DFT results

At the DFT-r2SCAN level, indium-site mercury in monoclinic Ag₅InSn (C2/c) (substitution level 1/4) shows an a-axis lattice constant of 12.40 Å, a b-axis length of 8.009 Å, a c-axis lattice parameter of 5.477 Å, an average distance from the dopant site to its 9 nearest neighbors of 2.899 Å and a relative change in volume per atom of -0.006 %.